## Mn2TaSe6 (C2/m)
DFT (r2SCAN) results
volume: 22.0 Å³ per atom